Calculated properties

* gaseous TiCl2(NEt2), name: dichloro(diethylamido)titanium: G0W0@ωB97X-D3(BJ)//ωB97X-D3(BJ) (remark: not checked against measurements) IE of occupied level 7, numbered from the top with degenerate levels merged 12.7 eV, IE of occupied level 8, numbered from the top with degenerate levels merged 12.8 eV, IE of occupied level 9, numbered from the top with degenerate levels merged 12.9 eV, IE of occupied level 10, numbered from the top with degenerate levels merged 13.2 eV, IE of occupied level 11, numbered from the top with degenerate levels merged 13.6 eV, IE of occupied level 12, numbered from the top with degenerate levels merged 14.0 eV
* gaseous FeI2(CO)4, name: tetracarbonyldiiodoiron: G0W0@ωB97X-D3(BJ)//ωB97X-D3(BJ) (remark: not checked against measurements) IE of occupied level 7, numbered from the top with degenerate levels merged 16.1 eV, IE of occupied level 8, numbered from the top with degenerate levels merged 17.2 eV, IE of occupied level 9, numbered from the top with degenerate levels merged 17.6 eV, IE of occupied level 10, numbered from the top with degenerate levels merged 18.0 eV, IE of occupied level 11, numbered from the top with degenerate levels merged 20.0 eV, IE of occupied level 12, numbered from the top with degenerate levels merged 20.1 eV
* gaseous GaMeI, name: iodo(methyl)gallium: G0W0@ωB97X-D3(BJ)//ωB97X-D3(BJ) (remark: not checked against measurements) IE of occupied level 7, numbered from the top with degenerate levels merged 14.3 eV, IE of occupied level 8, numbered from the top with degenerate levels merged 14.5 eV, IE of occupied level 9, numbered from the top with degenerate levels merged 20.7 eV, IE of occupied level 10, numbered from the top with degenerate levels merged 22.4 eV, IE of occupied level 11, numbered from the top with degenerate levels merged 26.6 eV
* gaseous RuH(PF3)2, name: hydridobis(trifluorophosphine)ruthenium: G0W0@ωB97X-D3(BJ)//ωB97X-D3(BJ) (remark: not checked against measurements) IE of occupied level 7, numbered from the top with degenerate levels merged 13.2 eV, IE of occupied level 8, numbered from the top with degenerate levels merged 13.5 eV, IE of occupied level 9, numbered from the top with degenerate levels merged 13.6 eV, IE of occupied level 10, numbered from the top with degenerate levels merged 15.6 eV, IE of occupied level 11, numbered from the top with degenerate levels merged 15.9 eV, IE of occupied level 12, numbered from the top with degenerate levels merged 16.1 eV
* gaseous Ru(OH), name: hydroxoruthenium: G0W0@ωB97X-D3(BJ)//ωB97X-D3(BJ) (remark: not checked against measurements) IE of occupied level 7, numbered from the top with degenerate levels merged 10.3 eV, IE of occupied level 8, numbered from the top with degenerate levels merged 10.9 eV, IE of occupied level 9, numbered from the top with degenerate levels merged 11.6 eV, IE of occupied level 10, numbered from the top with degenerate levels merged 11.8 eV, IE of occupied level 11, numbered from the top with degenerate levels merged 15.0 eV, IE of occupied level 12, numbered from the top with degenerate levels merged 28.6 eV
* gaseous P(SiMe3)Cl2, name: dichloro(trimethylsilyl)phosphine: G0W0@ωB97X-D3(BJ)//ωB97X-D3(BJ) IE of occupied level 7, numbered from the top with degenerate levels merged 13.2 eV, IE of occupied level 8, numbered from the top with degenerate levels merged 14.0 eV, IE of occupied level 9, numbered from the top with degenerate levels merged 14.4 eV, IE of occupied level 10, numbered from the top with degenerate levels merged 14.7 eV, IE of occupied level 11, numbered from the top with degenerate levels merged 14.9 eV, IE of occupied level 12, numbered from the top with degenerate levels merged 16.0 eV
* gaseous RhH(CO)3, name: tricarbonylhydridorhodium: G0W0@ωB97X-D3(BJ)//ωB97X-D3(BJ) (remark: not checked against measurements) IE of occupied level 7, numbered from the top with degenerate levels merged 16.4 eV, IE of occupied level 8, numbered from the top with degenerate levels merged 16.6 eV, IE of occupied level 9, numbered from the top with degenerate levels merged 17.1 eV, IE of occupied level 10, numbered from the top with degenerate levels merged 19.4 eV, IE of occupied level 11, numbered from the top with degenerate levels merged 19.7 eV, IE of occupied level 12, numbered from the top with degenerate levels merged 35.5 eV
* gaseous Mo(CO)2, name: dicarbonylmolybdenum: G0W0@ωB97X-D3(BJ)//ωB97X-D3(BJ) (remark: not checked against measurements; a ground state's spin is unsure) IE of occupied level 7, numbered from the top with degenerate levels merged 14.4 eV, IE of occupied level 8, numbered from the top with degenerate levels merged 14.7 eV, IE of occupied level 9, numbered from the top with degenerate levels merged 15.2 eV, IE of occupied level 10, numbered from the top with degenerate levels merged 17.5 eV, IE of occupied level 11, numbered from the top with degenerate levels merged 18.0 eV, IE of occupied level 12, numbered from the top with degenerate levels merged 33.2 eV
* gaseous W(CO)(PH3), name: carbonyl(phosphine)tungsten: G0W0@ωB97X-D3(BJ)//ωB97X-D3(BJ) (remark: not checked against measurements) IE of occupied level 7, numbered from the top with degenerate levels merged 11.5 eV, IE of occupied level 8, numbered from the top with degenerate levels merged 11.8 eV, IE of occupied level 9, numbered from the top with degenerate levels merged 13.1 eV, IE of occupied level 10, numbered from the top with degenerate levels merged 13.1 eV, IE of occupied level 11, numbered from the top with degenerate levels merged 13.3 eV, IE of occupied level 12, numbered from the top with degenerate levels merged 13.5 eV
* gaseous GaCl2(AsH3), name: (arsine)dichlorogallium: G0W0@ωB97X-D3(BJ)//ωB97X-D3(BJ) (remark: not checked against measurements) IE of occupied level 7, numbered from the top with degenerate levels merged 12.3 eV, IE of occupied level 8, numbered from the top with degenerate levels merged 12.5 eV, IE of occupied level 9, numbered from the top with degenerate levels merged 14.7 eV, IE of occupied level 10, numbered from the top with degenerate levels merged 14.8 eV, IE of occupied level 11, numbered from the top with degenerate levels merged 15.2 eV, IE of occupied level 12, numbered from the top with degenerate levels merged 22.2 eV
* gaseous BMe(PH3), name: methyl(phosphine)boron: G0W0@ωB97X-D3(BJ)//ωB97X-D3(BJ) (remark: not checked against measurements; a ground state's spin is unsure) IE of occupied level 7, numbered from the top with degenerate levels merged 14.2 eV, IE of occupied level 8, numbered from the top with degenerate levels merged 14.6 eV, IE of occupied level 9, numbered from the top with degenerate levels merged 14.7 eV, IE of occupied level 10, numbered from the top with degenerate levels merged 14.9 eV, IE of occupied level 11, numbered from the top with degenerate levels merged 15.9 eV, IE of occupied level 12, numbered from the top with degenerate levels merged 22.0 eV
* gaseous RhH(PF3)4, name: hydridotetrakis(trifluorophosphine)rhodium: G0W0@ωB97X-D3(BJ)//ωB97X-D3(BJ) (remark: not checked against measurements) IE of occupied level 7, numbered from the top with degenerate levels merged 16.0 eV, IE of occupied level 8, numbered from the top with degenerate levels merged 16.4 eV, IE of occupied level 9, numbered from the top with degenerate levels merged 16.9 eV, IE of occupied level 10, numbered from the top with degenerate levels merged 17.6 eV, IE of occupied level 11, numbered from the top with degenerate levels merged 18.0 eV, IE of occupied level 12, numbered from the top with degenerate levels merged 18.8 eV
* gaseous Nb(vinyl)Cl4, name: tetrachloro(vinyl)niobium: G0W0@ωB97X-D3(BJ)//ωB97X-D3(BJ) (remark: not checked against measurements) IE of occupied level 7, numbered from the top with degenerate levels merged 13.1 eV, IE of occupied level 8, numbered from the top with degenerate levels merged 13.6 eV, IE of occupied level 9, numbered from the top with degenerate levels merged 13.6 eV, IE of occupied level 10, numbered from the top with degenerate levels merged 14.0 eV, IE of occupied level 11, numbered from the top with degenerate levels merged 14.1 eV, IE of occupied level 12, numbered from the top with degenerate levels merged 14.9 eV
* gaseous TaF4(OiPr), name: tetrafluoro(isopropoxo)tantalum: G0W0@ωB97X-D3(BJ)//ωB97X-D3(BJ) (remark: not checked against measurements) IE of occupied level 7, numbered from the top with degenerate levels merged 14.7 eV, IE of occupied level 8, numbered from the top with degenerate levels merged 14.9 eV, IE of occupied level 9, numbered from the top with degenerate levels merged 15.1 eV, IE of occupied level 10, numbered from the top with degenerate levels merged 15.5 eV, IE of occupied level 11, numbered from the top with degenerate levels merged 15.7 eV, IE of occupied level 12, numbered from the top with degenerate levels merged 16.2 eV
* gaseous Si(OMe)3(OPh), name: trimethoxy(phenoxy)silane: G0W0@ωB97X-D3(BJ)//ωB97X-D3(BJ) IE of occupied level 7, numbered from the top with degenerate levels merged 12.0 eV, IE of occupied level 8, numbered from the top with degenerate levels merged 12.4 eV, IE of occupied level 9, numbered from the top with degenerate levels merged 12.7 eV, IE of occupied level 10, numbered from the top with degenerate levels merged 13.1 eV, IE of occupied level 11, numbered from the top with degenerate levels merged 14.0 eV, IE of occupied level 12, numbered from the top with degenerate levels merged 14.4 eV
* gaseous HfFCl3, name: trichlorofluorohafnium: G0W0@ωB97X-D3(BJ)//ωB97X-D3(BJ) (remark: not checked against measurements) IE of occupied level 7, numbered from the top with degenerate levels merged 16.4 eV, IE of occupied level 8, numbered from the top with degenerate levels merged 25.1 eV, IE of occupied level 9, numbered from the top with degenerate levels merged 36.3 eV